Formula & Symmetry & Case & Theory & Remark & Result \\
\hline
Ta$_3$In & P4/mmm & - & GAM & - & V/N 19.0 Å³ per atom \\
YGaN$_2$ & P2/m & - & HSE & doubtful & harmonic mean of the directional hole effective masses 0.467 m_e \\
Rh$_3$Zn & P4/mmm & cell parameters taken from Cu$_3$Zn & r²SCAN & - & 300 K lattice-scattering resistivity in the basal plane 6.843 μΩ-cm; ρ$_{ph}$(300 K) along c 10.76 μΩ-cm; λ$_e$-ph 0.297; electronic mean free path ℓ at 300 K 9.526 nm \\
ordered HfSi$_{0.75}$Ge$_{0.25}$ & Pm & cell parameters taken from Pt$_4$Si$_3$Ge & r2SCAN+SOC & - & theoretical bandgap energy 0.00 eV \\
monoclinic HfMo$_2$O$_8$ & C2/c & +1% equibiaxial strain in (001) & PET-MAD-S 1.6 (machine-learned potential) & - & frequency of the lowest Γ-point optical mode (negative values denote imaginary frequencies) 64.33 cm-1 \\
MgSnF$_6$ & Fm-3m & - & GGA-PBEsol & - & arithmetic mean of the Voigt and Reuss shear moduli 37.45 GPa; VRH Young's modulus 96.58 GPa; C$_{11}$ 186.8 GPa; C$_{12}$ 21.17 GPa; C$_{44}$ 20.59 GPa \\
CaZnN & P4$_2$/mmc & - & GGA-PBEsol & - & frequency of the lowest Γ-point optical mode (negative values denote imaginary frequencies) 55.81 cm-1 \\
Ba$_2$Cd$_3$AuGe$_4$ & C222 & - & r2SCAN+SOC & - & mean density of states in a window of roughly ±0.2 eV centred on E$_F$ 0.192 states/eV per atom \\
ordered K$_2$NaAs$_{0.5}$P$_{0.5}$ & P-6m2 & - & GGA-PBEsol & - & theoretical bandgap energy 0.30 eV \\
Ca$_2$LaS$_3$ & P-3m1 & - & PET-OMat-S (machine-learned potential) & - & C$_{44}$ 49.76 GPa; Poisson's ratio (Hill) 0.237; polycrystalline longitudinal sound velocity 5.618 km s⁻¹; isotropic aggregate V$_S$ 3.298 km s⁻¹; Debye temperature from elastic wave velocities 377.3 K \\
AgCu$_4$Sn & F-43m & - & LDA & - & K$_0$ 149 GPa \\
rock salt CdS & - & -1% equibiaxial strain in (110) & rVV10 & - & E$_{strained}$ − E$_{unstrained}$ 1.679 meV atom⁻¹; mean in-plane stress σ$_∥$ (positive = tensile) -1.288 GPa \\